Calculated properties

- TiO2(B) in C2/m, temperature: 300, bands: hse06, carriers: holes, doping: 19: r²SCAN's bands fitted to HSE06's (without spin-orbit coupling) input band gap at the HSE06 level 4.38 eV
- Ga3SiAs3 in R3, temperature: 300, bands: hse06, carriers: electrons, doping: 18: r²SCAN's bands fitted to HSE06's (without spin-orbit coupling) input band gap at the HSE06 level 1.62 eV